Computed values

Crystal  Space group  Method  Remark  net magnetization [μB/atom]  measured
zinc monoantimonide  P4/nmm  r2SCAN+rVV10  -  0.00  -
monoclinic LiFe(SO$_4$)$_2$  -  r2SCAN  -  0.00  -
CsC$_6$P  C2/m  r2SCAN+rVV10  -  0.00  -
CuNi2O3  Cmcm  r2SCAN+U  -  0.00  -
RbScZrO$_4$  P2$_1$/m  r2SCAN+rVV10  -  0.00  -
Zn$_2$BeMnTe$_4$  I$\bar{4}$2m  r2SCAN+rVV10  -  0.00  -
CrTiF5  C2/c  r2SCAN+U+rVV10  -  0.00  saturation moment per atom 0.254 μB
NaLi2AlH6  P-1  r2SCAN  -  0.00  -
TiMnCo$_2$H  Immm  r2SCAN  -  1.20  -
PrFeB$_4$  Cmmm  PBE  4f moments left out  0.00  -
LiMnSnO$_4$  Imma  r2SCAN+U  -  0.00  -
CuTe$_2$Cl  P2$_1$/c  r2SCAN+rVV10  -  0.00  -
Si$_2$O$_3$(OH)$_2$  Ccc2  r2SCAN+rVV10  -  0.00  -
silver indium selenide  R$\bar{3}$m  PBE  -  0.00  -
celestine (SrSO4)  Pnma  r2SCAN  -  0.00  -
brannerite-type cadmium metavanadate  C2/m  r2SCAN+U  -  0.00  -